When CsKNa10As4 (space group C2/m) is calculated with GGA-PBEsol, the formation enthalpy is -0.35 eV per atom.

We ran SCAN on perovskite GaYO3 (space group Pnma) (remark: doubtful: it includes the strain energy of another functional's geometry) and found that its formation enthalpy is -3.07 eV per atom.

When orthorhombic Ga4Rh2IrLa2Mg (space group I212121) is calculated with r²SCAN, the formation enthalpy is -0.74 eV per atom.

When monoclinic Ca6Sc2N2Bi3Sb (space group C2) is calculated with GAM, the formation enthalpy is -0.62 eV per atom.

When RbNaTlBi (space group R3m) is calculated with GGA-PBEsol, the formation enthalpy is -0.27 eV per atom.

When Ba4CrCuF12 (space group C2/m) is calculated with HSE, the formation enthalpy is -3.53 eV per atom.

We ran WC on rhombohedral Zn3Mg2Se4Te (space group R3m) (remark: doubtful: it includes the strain energy of another functional's geometry) and found that its formation enthalpy is -0.74 eV per atom.

We ran r²SCAN on Y2VIrRh2 (space group C2/m) and found that its formation enthalpy is -0.82 eV per atom.

When monoclinic Pt4Co2Cu3 (space group C2/m) is calculated with MACE-MPA-0 (machine-learned potential), the formation enthalpy is -0.07 eV per atom.

We ran MACE-MPA-0+D3(BJ) (machine-learned potential) on orthorhombic Al2Ga3InP6 (space group Pmm2) and found that its formation enthalpy is -0.42 eV per atom.

When monoclinic Sn2Ti3N5 (space group C2/m) is calculated with r²SCAN (remark: doubtful: it includes the strain energy of another functional's geometry), the formation enthalpy is -0.73 eV per atom.

When tetragonal Sn4MnTe5 (space group I4) is calculated with PET-OMat-S (machine-learned potential) (remark: not the ground state), the formation enthalpy is -0.25 eV per atom.

When Ca2Pd4Ga3Si (space group P-4m2) is calculated with TM, the formation enthalpy is -0.67 eV per atom.

When tetragonal CoFe7 (space group I4/mmm) is calculated with r²SCAN, the formation enthalpy is -0.07 eV per atom.

We ran DFT-LDA on La2YSn (space group P4/mmm) (remark: doubtful: it includes the strain energy of another functional's geometry) and found that its formation enthalpy is -0.48 eV per atom.

When cubic Rh4Zr4SbAs3 (space group P-43m) is calculated with GGA-PBEsol, the formation enthalpy is -1.02 eV per atom.

We ran r2SCAN+rVV10 on a nanosheet of monoclinic Sn3MoHfSe10 (space group Cm) (1 layer) and found that its formation enthalpy is -0.54 eV per atom.

We ran r²SCAN on HfZr4CN4 (space group Imm2) and found that its formation enthalpy is -1.79 eV per atom.

When Ag7Cu3 (space group Amm2) is calculated with GGA-PBEsol, the formation enthalpy is 0.06 eV per atom.

When a sheet of WMo2SSe5 (space group Cm) (1 layer) is calculated with PET-OMAD-S+D3(BJ) (machine-learned potential), the formation enthalpy is -0.56 eV per atom.

When tetragonal Al2CuLiSe4 (space group I-42m) is calculated with PET-MAD-S 1.6 (machine-learned potential), the formation enthalpy is -0.99 eV per atom.

We ran GGA-PBEsol on hexagonal SnV (space group P6/mmm) and found that its formation enthalpy is -0.09 eV per atom.

We ran rev-vdW-DF2 on triclinic Mo4TaSe10 (space group P1) (remark: doubtful: it includes the strain energy of another functional's geometry) and found that its formation enthalpy is -0.68 eV per atom.

When CeNiB4 (space group I4/mmm) is calculated with r²SCAN, the formation enthalpy is -0.61 eV per atom.